Calculated properties

Within GGA-PBEsol, Bi1 O1 S1 [I4/mmm] is found to have an atomic volume of 18.5 Å3/atom. Within r²SCAN, Au1 Ni1 Sn1 [I4/mmm] (under uniaxial strain of +0.75% in the [100] direction) (remark: without LO-TO splitting) is found to have a highest-frequency Γ mode without LO–TO splitting of 198 1/cm. Within GGA-PBEsol, Cs1 Ir1 Te2 [P3̄m1] is found to have a single-crystal elastic constant C33 of 72.08 GPa, a single-crystal elastic constant C44 of 24.81 GPa, a Hill-averaged Poisson ratio of 0.262, a longitudinal sound velocity vl (polycrystalline) of 3.338 km/s, a S-wave velocity of the polycrystalline material of 1.896 km/s and a Debye temperature derived from elastic moduli of 201.5 K. Al1 B1 Ga1 Sb3 [Imm2] was studied in PBEsol+D3(BJ)-ATM, where its Debye temperature derived from elastic moduli equals 296.8 K.